AlSiCN (P3m1) was studied in r2SCAN+rVV10, where its volume equals 10 Å³/atom.

tripotassium sodium disulfate (P-3m1, No. 164) was studied in hybrid DFT (HSE06), where its calculated band gap equals 7.5 eV.